Calculated properties

Task: estimate the N12 result for titanium zirconium niobium silicide (TiZrNb$_2$Si$_2$) (space group No. 107).
Answer: formation enthalpy -0.84 eV/atom

Task: estimate the DFT (r2SCAN) result for Li$_2$ZnSnSeTe$_3$ (space group No. 8).
Answer: formation enthalpy -0.72 eV/atom

Q: What does DFT (LDA) give for CoSn$_4$ intermetallic (space group No. 68)?
A: The formation enthalpy is 0.01 eV/atom.

Q: What does hybrid DFT (HSE06) give for Sn3Ge4C3 (space group Cm)?
A: The formation enthalpy is 0.60 eV/atom.

Q: What does DFT (PBEsol) give for MgMnSn intermetallic (space group No. 129)?
A: The formation enthalpy is -0.02 eV/atom.

Q: What does DFT (PBEsol) give for TaV$_3$Pd$_4$ intermetallic (space group No. 107)?
A: The formation enthalpy is -0.22 eV/atom.

Q: What does RPA@r2SCAN give for Pt2Mo-type VNi2 (space group Immm)?
A: The formation enthalpy is -0.23 eV/atom.

Q: What does TM give for potassium iridium selenide (KIrSe$_2$) (space group No. 164)?
A: The formation enthalpy is -0.64 eV/atom.

Task: estimate the optPBE-vdW result for GaGe$_2$SbSe$_5$ (space group No. 156).
Answer: formation enthalpy -0.28 eV/atom

Task: estimate the DFT (PBEsol) result for sodium lithium tin oxide (Na$_2$Li$_2$SnO$_4$) (space group No. 12).
Answer: formation enthalpy -1.79 eV/atom

Q: What does MS-PBEl give for BaFe$_2$PAs (space group No. 107)?
A: The formation enthalpy is -0.59 eV/atom.

Q: What does r2SCAN+SOC give for ordered Cd$_{0.5}$Zn$_{0.5}$Se (space group No. 8)?
A: The formation enthalpy is -0.79 eV/atom.